DFT results

compound	system	method	remark	A_iso(¹¹⁵In) [MHz]	¹¹⁵In HFCC (smallest-magnitude principal component) [MHz]	principal ¹¹⁵In hyperfine coupling constant of intermediate magnitude [MHz]	largest-magnitude eigenvalue of the In-115 hyperfine matrix [MHz]
amorphous 5:1:6 indium-gallium-zinc oxide	In atom (neighbours O at 2.13, 2.14, 2.16, 2.19, 2.31 and 2.35 Å; nearest metal Zn at 3.00 Å; 5.01 Å from the defect) at an O vacancy holding one H (charge 0; as H on metal; the missing O was bonded to 2 In and 2 Zn; nearest metals In at 1.7 Å, In at 2.1 Å, Zn at 2.5 Å, Zn at 2.7 Å and Zn at 2.9 Å)	HSE06 on r2SCAN geometries	not checked against measurements; a learned potential made the glass; it may ionize in a larger cell; this method's Ga and In couplings were 30 to 70% too small in two measured radicals; the isotropic part lacks core polarization; this form is never the stable one in HSE06	44.6	42.9	42.9	47.9
InGaZnO₄ with an amorphous structure	In atom (neighbours O at 2.10, 2.14, 2.15, 2.19 and 2.28 Å; nearest metal Zn at 2.96 Å; 5.27 Å from the defect) at an O vacancy holding one H (charge 0; as H on metal; the missing O was bonded to 3 In and 1 Zn; nearest metals Zn at 1.8 Å, In at 2.2 Å, In at 2.4 Å, In at 2.6 Å and Zn at 3.0 Å)	HSE06 on r2SCAN geometries	not checked against measurements; a learned potential made the glass; it may ionize in a larger cell; this method's Ga and In couplings were 30 to 70% too small in two measured radicals; the isotropic part lacks core polarization; this form is never the stable one in HSE06	78.0	77.0	77.0	80.0